TiNi2 in P63/mmc, (10-10) surface, 8.1 Å film
functional: HSE03
work function: 4.04 eV

PdRh in P3m1
functional: rMGGAC
density of states within about 0.2 eV of the Fermi level: 1.661 states/eV per atom
mean Fermi velocity: 2.749 10⁵ m/s

Al<sub>12</sub>W in Im-3, Cd-on-Al substitution (Cd<sub>Al</sub>), 1-in-24 replacement
functional: PBEsol
substitution energy: 0.71 eV

IrLaO<sub>6</sub>Sb in P312, neutral F in an interstitial position (F<sub>i</sub>), 27-atom cell, chemical potentials of the pure elements
functional: LDA
remark: doubtful: it includes the strain energy of another functional's geometry
formation energy: -1.67 eV

CrMn<sub>4</sub>O<sub>8</sub> in C2/m, neutral Mn-site vacancy (V<sub>Mn</sub>) (site 1 of 3), 26-atom cell, chemical potentials of the pure elements
functional: r2SCAN+rVV10
remark: not the ground state
formation energy: 4.09 eV

C<sub>4</sub>HfTa<sub>2</sub>W in Cm
functional: r2SCAN+SOC
density of states within about 0.4 eV of the Fermi level: 0.306 states/eV per atom

half-Heusler RuSbV, (110)-oriented surface, t<sub>film</sub> = 10.6 Å
functional: HISS
remark: doubtful: it includes the strain energy of another functional's geometry
surface energy: 1.94 J/m²

Au<sub>2</sub>NiSn<sub>4</sub> in C2/m, (001)-oriented surface, t<sub>film</sub> = 17.3 Å
functional: PBEsol
work function: 4.47 eV